Q: What does harmonic transition-state theory on rev-vdW-DF2 give for the reaction Al(CH3CH(CH2)CH3)(Cp)* → Al(Cp)* + CH3CH(CH2)CH3* on Al-terminated Al3Ti(110) (remark: this method missed its lab check on barriers; no saddle, as the path falls straight to the products)?
A: The log10 of the forward rate constant in s⁻¹ at 200 °C is 11.8, the log10 of the forward rate constant in s⁻¹ at 300 °C is 12.0, the log10 of the forward rate constant in s⁻¹ at 400 °C is 12.1 and the common logarithm of the rate constant of the back reaction in s⁻¹ per site, at 300 °C and unit coverages is 11.6.

Task: estimate the harmonic transition-state theory on r²SCAN+rVV10//rev-vdW-DF2 result for the reaction Ru(chd)(CO)3* → Ru(chd)(CO)2* + CO* on Al-terminated RuAl(100) (chd: 1,3-cyclohexadiene) (remark: the same calculation in rev-vdW-DF2 missed its lab check on barriers; an adsorbed state has a lower form, perhaps behind a barrier; DFT didn't follow the whole path).
Answer: log10 of the forward rate constant in s⁻¹ at 200 °C 9.4, log10 of the forward rate constant in s⁻¹ at 300 °C 9.8 and log10 of the forward rate constant in s⁻¹ at 400 °C 10.2